With HISS, we obtain for a (001) film of ZrTa8Nb2 (about 7 Å thick (on the ordered crystal's own axes)) a density of states N(E) averaged over approximately EF ± 0.2 eV of 0.787 states/eV per atom.
With HSE06, we obtain for La2In(001) in Pnma, no. 62 (slab thickness = 14.6 Å) a density of states N(E) averaged over approximately EF ± 0.2 eV of 0.880 states/eV per atom.
Calculations on CoNi5(010) in Cmmm, no. 65 (slab thickness = 10.4 Å) with HSE06 (remark: doubtful: the run may have ended in a false, metastable or unconverged electronic or spin state) yield a density of states N(E) averaged over approximately EF ± 0.2 eV of 0.309 states/eV per atom, a spin polarisation in the vicinity of the Fermi level of -5.43 % and a largest atomic spin magnetic moment of 2.146 μ_B.
Calculations on ScAsTe(100) in P4/nmm, no. 129 (slab thickness = 7.8 Å) with r2SCAN yield a density of states N(E) averaged over approximately EF ± 0.2 eV of 0.101 states/eV per atom.